First-principles data

Calculations on RaTeI (P21/c, no. 14) with r²SCAN+rVV10 yield a calculated EP at the smallest direct gap of 5.40 eV.

With r²SCAN+rVV10, we obtain for Mg7Sr2As6 (R-3, no. 148) a volume per atom of 23.6 Å³ per atom.

With rev-vdW-DF2, we obtain for In2MgTe4 (P-42m, no. 111) a net spin moment of 0.00 Bohr magnetons per atom.

Calculations on CrTlS2 (R3m, no. 160) with r2SCAN yield a me* of 0.51 m_0.

Calculations on Bi2FeZr6 (P-62m, no. 189) with PBEsol yield a net spin moment of 0.00 Bohr magnetons per atom.

With r2SCAN, we obtain for Al2Zn2La (I4/mmm, no. 139) a ΔHf of -0.51 eV atom⁻¹.

With r²SCAN+rVV10, we obtain for In2AsSeI (Pmn21, no. 31) a net spin moment of 0.00 Bohr magnetons per atom.

Calculations on TaBaO2N (Cc, no. 9) with r2SCAN yield a crystal density of 8.64 g/cm³, an energy above the convex hull of competing phases of -40 meV atom⁻¹ and a cohesion energy of 6.75 eV atom⁻¹.

Calculations on Ga2Zr3 (P4/mbm, no. 127) with r2SCAN yield a ΔHf of -0.62 eV atom⁻¹.

Calculations on Os9Ru3B14H2 (P3m1, no. 156) with r2SCAN yield a volume per atom of 9.4 Å³ per atom.

Calculations on Ga2Se2S (Cc) with r²SCAN+rVV10 yield a volume per atom of 23.7 Å³ per atom.

With r2SCAN, we obtain for Sn3CoCa (Pm-3m, no. 221) a largest local moment of 0.79 μB, a saturation magnetisation μ_0M_s of 0.07 T, an absolute spin polarisation at the Fermi level of 18 % and an energy advantage of parallel spin alignment over the best alternative arrangement of 30 meV per magnetic atom.